When an ordered monolayer of the phosphonic acid C11H23O3P (R-PO(OH)2 → RPO3H* + H*, R = undec-10-enyl, H* on a surface anion) on clean (-111) surface of monoclinic ZrO2 (coverage 4.51 molecules nm⁻², 2 per surface cell) is calculated with BEEF-vdW on rev-vdW-DF2 geometries (remark: this kind of calculation missed its lab check; such changes were mostly too negative; a proton has passed between the heads, so the equation gives their average form), the coating-induced vacuum level shift without band bending is -0.69 eV.
We ran BEEF-vdW on rev-vdW-DF2 geometries on an ordered monolayer of the alcohol C8H18O (R-OH → RO* + H*, R = octyl, H* on a surface anion) on bare GaN(10-10) (3.04 molecules per nm², 1 per cell) (remark: this kind of calculation missed its lab check; such changes were mostly too negative) and found that its coating-induced vacuum level shift without band bending is 0.05 eV.
We ran BEEF-vdW on rev-vdW-DF2 geometries on an ordered monolayer of the carboxylic acid C7H6O2 (R-COOH → RCOO* + ½ H2, R = phenyl) on bare TiC(100) (3.06 molecules per nm², 2 per cell) (remark: this kind of calculation missed its lab check; such changes were mostly too negative) and found that its coating-induced work function change is -0.61 eV.
We ran r2SCAN+rVV10 on rev-vdW-DF2 geometries on an ordered monolayer of the amine C18H39N (R-NH2 → RNH2*, R = octadecyl) on adsorbate-free RuAl(110) (coverage 3.19 molecules nm⁻², 2 per surface cell) (remark: this kind of calculation missed its lab check; r2SCAN+rVV10's magnetism here may be an artefact; such changes were mostly too negative) and found that its coating-induced work function change is -2.38 eV.
We ran BEEF-vdW on rev-vdW-DF2 geometries on an ordered monolayer of the alkene C13H27N (Ge-H* + R-CH=CH2 → Ge-CH2CH2R*, R = 11-aminoundecyl) on H-passivated Ge(100)-2×1 surface with H–Ge–Ge–H dimers (coverage 3.13 molecules nm⁻², 1 per surface cell) (remark: this kind of calculation missed its lab check; such changes were mostly too negative) and found that its coating-induced vacuum level shift without band bending is -1.31 eV.
We ran rev-vdW-DF2 on an ordered monolayer of the phosphonic acid C6H7O3P (R-PO(OH)2 → RPO3H* + ½ H2, R = phenyl) on unmodified rhodium (111) (coverage 4.02 molecules nm⁻², 2 per surface cell) (remark: this kind of calculation missed its lab check; such changes were mostly too negative) and found that its coating-induced work function change is -1.72 eV.
We ran rev-vdW-DF2 on an ordered monolayer of the carboxylic acid C9H18O2 (R-COOH → RCOO* + ½ H2, R = octyl) on unmodified platinum (111) (coverage 3.75 molecules nm⁻², 1 per surface cell) (remark: this kind of calculation missed its lab check; such changes were mostly too negative) and found that its coating-induced work function change is -1.84 eV.
We ran optB88-vdW on rev-vdW-DF2 geometries on an ordered monolayer of the amine C18H39N (R-NH2 → RNH2*, R = octadecyl) on bare Ti(0001) (5.39 molecules per nm², 2 per cell) (remark: this kind of calculation missed its lab check; r2SCAN+rVV10's magnetism here may be an artefact; such changes were mostly too negative; noisy by about 0.05 eV; without spin, though the layer may be magnetic; its size may be too small, as electrons may leak into the layer) and found that its coating-induced work function change is -2.89 eV.
We ran optB88-vdW on rev-vdW-DF2 geometries on an ordered monolayer of the thiol C11H22S (R-SH → RS* + H*, R = undec-10-enyl, H* on a surface anion) on pristine (110) surface of rutile SnO2 (coverage 2.33 molecules nm⁻², 1 per surface cell) (remark: this kind of calculation missed its lab check; sensitive to the slab's thickness; such changes were mostly too negative) and found that its coating-induced vacuum level shift without band bending is -0.91 eV.
When an ordered monolayer of the thiol C11H25NS (R-SH → RS* + ½ H2, R = 11-aminoundecyl) on bare Al(111) (4.15 molecules per nm², 2 per cell) is calculated with r2SCAN+rVV10 on rev-vdW-DF2 geometries (remark: this kind of calculation missed its lab check; such changes were mostly too negative; a thicker slab binds a little more weakly), the coating-induced work function change is -1.56 eV.
When an ordered monolayer of the phosphonic acid C11H25O3P (R-PO(OH)2 → RPO3H* + ½ H2, R = undecyl) on unmodified nickel (111) (coverage 3.21 molecules nm⁻², 1 per surface cell) is calculated with BEEF-vdW on rev-vdW-DF2 geometries (remark: this kind of calculation missed its lab check; such changes were mostly too negative), the coating-induced work function change is -1.03 eV.
When an ordered monolayer of the phosphonic acid C18H39O3P (R-PO(OH)2 → RPO3H* + H*, R = octadecyl, H* on a surface anion) on adsorbate-free AlN(10-10) (coverage 4.32 molecules nm⁻², 2 per surface cell) is calculated with r2SCAN+rVV10 on rev-vdW-DF2 geometries (remark: this kind of calculation missed its lab check; such changes were mostly too negative; protons moved, so the layer isn't quite the equation's product; the molecules pull a cation off the surface, and may etch it), the coating-induced vacuum level shift without band bending is -1.14 eV.